Calculated properties

DFT (r2SCAN) run on amorphous InGaZnO4 (cooled at 270 K/ps), O atom (bonded to 1 Ga and 3 Zn at 1.97 to 2.03 Å), defect-free, quenched sample 3 (remark: such values missed their lab check; a learned potential made the glass) finished: ¹⁷O quadrupolar coupling constant C_Q = -3.01 MHz, EFG tensor asymmetry = 0.47
r2SCAN+rVV10 run on a-SiO2 (4.1 OH/nm²), reaction Ru(chd)(CO)3 → Ru(chd)(CO)2* + CO (Ru(chd)(CO)3 = tricarbonyl(1,3-cyclohexadiene)ruthenium) at a full inhibitor layer of (dimethylamino)trimethylsilane (bound by SiMe3(NMe2) + H* → SiC3H9* + C2H7N; 2.8 per nm²), simulation cell cross-section 1.45 nm² (remark: not checked against measurements; a product has no bond to the surface, and might desorb; one patch of a glass that a learned potential made; the slab has a lower form) finished: reaction energy including product desorption, relative to the separated reactants = 1.48 eV